Simulation summary

RuSi (Pm-3m), dissolved Mo, rich limits set by the pure elements or spontaneous vacancies, ignoring other compounds | r2SCAN (remark: this method missed its lab check; this route is in doubt) | activation energy for Si-vacancy-mediated diffusion at equilibrium under Ru-rich conditions, referenced to the most stable site 5.62 eV | activation energy for Si-vacancy-mediated diffusion at equilibrium under Si-rich conditions, referenced to the most stable site 6.44 eV